Simulation summary

Within transition-state theory on rev-vdW-DF2//r2SCAN+rVV10, SiHCl3 adsorbed on dried amorphous SiO2 with 1.4 × 10¹⁴ free OH/cm² and strained, exposed surface Si (1.45 nm² surface unit cell) (remark: not checked against measurements; one patch of a glass that a learned potential made; the slab has a lower form) is found to have a Arrhenius activation energy of molecular desorption (250 °C) of 0.40 eV, a log10 of the rate constant of molecular desorption in s⁻¹ (150 °C) of 11.3, a log10 of the rate constant of molecular desorption in s⁻¹ (250 °C) of 12.2 and a log10 of the rate constant of molecular desorption in s⁻¹ (350 °C) of 12.8. Within transition-state theory on optB88-vdW//r2SCAN+rVV10, tetraisopropoxohafnium adsorbed on non-crystalline Si3N4 with 4.3 surface NH2 and 4.3 surface NH per square nanometer (2.33 nm² surface unit cell) (remark: not checked against measurements; one patch of a glass that a learned potential made; the slab has a lower form) is found to have a Arrhenius activation energy of molecular desorption (250 °C) of 2.06 eV, a log10 of the rate constant of molecular desorption in s⁻¹ (150 °C) of -1.2, a log10 of the rate constant of molecular desorption in s⁻¹ (250 °C) of 3.6, a log10 of the rate constant of molecular desorption in s⁻¹ (350 °C) of 6.7 and a log10 of the rate constant of molecular desorption in s⁻¹ (450 °C) of 9.0. Within transition-state theory on optB88-vdW//r2SCAN+rVV10, MoCl5 adsorbed on a full inhibitor layer of 1,2,4-triazole (bound by triazole → C2H3N3*; 2.7 per nm²), less one molecule per cell, on bare W(110) (1.48 nm² cell) (remark: not checked against measurements; with estimated vibrations) is found to have a Arrhenius activation energy of molecular desorption (400 °C) of 6.03 eV, a log10 of the rate constant of molecular desorption in s⁻¹ (250 °C) of -39.5, a log10 of the rate constant of molecular desorption in s⁻¹ (400 °C) of -26.5 and a log10 of the rate constant of molecular desorption in s⁻¹ (550 °C) of -18.3. Within transition-state theory on r2SCAN+rVV10, (benzene)(1,3-cyclohexadiene)ruthenium adsorbed on a full inhibitor layer of acetylacetone (enol) (bound by Hacac → C5H7O2* + ½ H2; 2.5 per nm²) on clean (0001) surface of ruthenium (1.57 nm² surface unit cell) (remark: not checked against measurements; with estimated vibrations) is found to have a Arrhenius activation energy of molecular desorption (250 °C) of 0.77 eV, a log10 of the prefactor of molecular desorption in s⁻¹ (250 °C) of 17.9, a log10 of the rate constant of molecular desorption in s⁻¹ (150 °C) of 8.7, a log10 of the rate constant of molecular desorption in s⁻¹ (250 °C) of 10.5 and a log10 of the rate constant of molecular desorption in s⁻¹ (350 °C) of 11.7. Within transition-state theory on optB88-vdW//r2SCAN+rVV10, Si3H8 adsorbed on amorphous Al2O3 with 7.2 OH per nm² (1.11 nm² cell) (remark: not checked against measurements; includes a surface proton's move; one patch of a glass that a learned potential made; the slab has a lower form) is found to have a Arrhenius activation energy of molecular desorption (250 °C) of 0.83 eV, a log10 of the rate constant of molecular desorption in s⁻¹ (150 °C) of 7.3, a log10 of the rate constant of molecular desorption in s⁻¹ (250 °C) of 9.3, a log10 of the rate constant of molecular desorption in s⁻¹ (350 °C) of 10.5 and a log10 of the rate constant of molecular desorption in s⁻¹ (450 °C) of 11.4.